1. LaAgSbO (P4/nmm): r2SCAN average QTAIM atomic volume of La 20.8 Å3, average QTAIM atomic volume of Ag 20.3 Å3, average QTAIM atomic volume of Sb 34.7 Å3, average QTAIM atomic volume of O 13.8 Å3
2. Hg2(HF2)F3 (Cmcm): r2SCAN average QTAIM atomic volume of Hg 19.5 Å3, average QTAIM atomic volume of H 0.9 Å3, average QTAIM atomic volume of F 16.2 Å3
3. HfRuTe (F-43m): r2SCAN average QTAIM atomic volume of Hf 14.9 Å3, average QTAIM atomic volume of Ru 20.6 Å3, average QTAIM atomic volume of Te 25.8 Å3
4. CoNiGa3 (P2/m): r2SCAN average QTAIM atomic volume of Co 12.4 Å3, average QTAIM atomic volume of Ni 12.8 Å3, average QTAIM atomic volume of Ga 14.4 Å3
5. HfZr5N6 (C2/m): r2SCAN average QTAIM atomic volume of Hf 10.9 Å3, average QTAIM atomic volume of Zr 11.5 Å3, average QTAIM atomic volume of N 12.5 Å3
6. Sc3RhGa2 (P4/mmm): r2SCAN average QTAIM atomic volume of Sc 11.4 Å3, average QTAIM atomic volume of Rh 24.8 Å3, average QTAIM atomic volume of Ga 24.4 Å3
7. K2InVCl6 (P-1): r²SCAN+U+rVV10 average QTAIM atomic volume of K 22.4 Å3, average QTAIM atomic volume of In 28.2 Å3, average QTAIM atomic volume of V 9.5 Å3, average QTAIM atomic volume of Cl 31.8 Å3
8. ScTiSi2 (Amm2): r2SCAN average QTAIM atomic volume of Sc 10.8 Å3, average QTAIM atomic volume of Ti 11.8 Å3, average QTAIM atomic volume of Si 21.4 Å3
9. Hf6AuGa (Pm-3): r2SCAN average QTAIM atomic volume of Hf 18.2 Å3, average QTAIM atomic volume of Au 28.0 Å3, average QTAIM atomic volume of Ga 23.6 Å3
10. Cs2AgTaS4 (Fddd): r²SCAN+rVV10 average QTAIM atomic volume of Cs 38.7 Å3, average QTAIM atomic volume of Ag 22.1 Å3, average QTAIM atomic volume of Ta 14.1 Å3, average QTAIM atomic volume of S 34.9 Å3
11. FeCoNiZn (F-43m): r2SCAN average QTAIM atomic volume of Fe 10.9 Å3, average QTAIM atomic volume of Co 11.8 Å3, average QTAIM atomic volume of Ni 12.2 Å3, average QTAIM atomic volume of Zn 11.0 Å3
12. Zr4SiC2P (P-6m2): r2SCAN average QTAIM atomic volume of Zr 13.0 Å3, average QTAIM atomic volume of Si 24.4 Å3, average QTAIM atomic volume of C 15.2 Å3, average QTAIM atomic volume of P 21.7 Å3
13. C12H14Br2SiZr (C2/c): r²SCAN+rVV10 average QTAIM atomic volume of Zr 12.7 Å3, average QTAIM atomic volume of Si 4.6 Å3, average QTAIM atomic volume of C 12.1 Å3, average QTAIM atomic volume of H 6.8 Å3, average QTAIM atomic volume of Br 40.4 Å3
14. Mg8IrIn2 (Immm): r2SCAN average QTAIM atomic volume of Mg 7.9 Å3, average QTAIM atomic volume of Ir 62.5 Å3, average QTAIM atomic volume of In 52.8 Å3
15. CsBeScTe3 (Cmcm): r²SCAN+rVV10 average QTAIM atomic volume of Cs 38.3 Å3, average QTAIM atomic volume of Be 3.3 Å3, average QTAIM atomic volume of Sc 11.6 Å3, average QTAIM atomic volume of Te 46.7 Å3
16. Y2Co3Ga4 (Fmmm): r2SCAN average QTAIM atomic volume of Y 15.5 Å3, average QTAIM atomic volume of Co 15.1 Å3, average QTAIM atomic volume of Ga 18.5 Å3
17. As4Te3 (R-3m): r²SCAN+rVV10 average QTAIM atomic volume of As 22.2 Å3, average QTAIM atomic volume of Te 30.4 Å3
18. Fe2IrSi (P4mm): r2SCAN average QTAIM atomic volume of Fe 10.5 Å3, average QTAIM atomic volume of Ir 17.8 Å3, average QTAIM atomic volume of Si 9.6 Å3
19. RuPdAs6 (C2/m): r2SCAN average QTAIM atomic volume of Ru 16.9 Å3, average QTAIM atomic volume of Pd 17.6 Å3, average QTAIM atomic volume of As 20.1 Å3
20. Sn2VF6 (P-3m1): r²SCAN+U average QTAIM atomic volume of Sn 21.5 Å3, average QTAIM atomic volume of V 10.9 Å3, average QTAIM atomic volume of F 14.4 Å3
21. Au2Zn8Ga (C2/m): r2SCAN average QTAIM atomic volume of Au 20.7 Å3, average QTAIM atomic volume of Zn 13.7 Å3, average QTAIM atomic volume of Ga 17.2 Å3
22. Bi3SBr7 (P3m1): r²SCAN+rVV10 average QTAIM atomic volume of Bi 22.2 Å3, average QTAIM atomic volume of S 32.1 Å3, average QTAIM atomic volume of Br 38.1 Å3
23. Ni5Pt2Cu (I4/mmm): r2SCAN average QTAIM atomic volume of Ni 10.6 Å3, average QTAIM atomic volume of Pt 15.8 Å3, average QTAIM atomic volume of Cu 11.0 Å3
24. CsTlHgSe2 (P2/c): r²SCAN+rVV10 average QTAIM atomic volume of Cs 39.3 Å3, average QTAIM atomic volume of Tl 30.3 Å3, average QTAIM atomic volume of Hg 26.0 Å3, average QTAIM atomic volume of Se 36.6 Å3